First-principles data

Within r²SCAN+rVV10, Ba$_{4}$SnP$_{4}$ [#137] is found to have an electron mass (in the ab plane) of 0.59 m_e and an electron mass (along c) of 2.3 m_e.

Within r²SCAN, RbK3Mg2Ge2 [Pm] is found to have an electron mass (along b) of 0.11 m_e, an electron mass (at 16° from [10−1]) of 0.15 m_e and an electron mass (at 15° from [101]) of 0.18 m_e.